## zinc-blende tin monocarbide
GW (G0W0 from PBE) results
theoretical band gap: 1.30 eV